First-principles data

α-cristobalite SiO$_{2}$(101) slab bearing 4.9 single silanols (≡Si-OH) per square nanometer of surface, band of the rock of CH3 bonded to C (the 4th highest in wavenumber of 5 such; one mode per cell) at the reacting site after the step O-SiMe3* + [AlMe2(OiPr)]2 → O-Al2Me3(OiPr)2* + SiMe4 (earlier: SiMe3(NMe2) binds at O-H and loses NMe2 as HNMe2), simulation cell of 1.6 nm² by PBEsol (remark: such values missed their lab check in r2SCAN+rVV10; the product may have lower forms) => harmonic vibrational frequency 498 cm⁻¹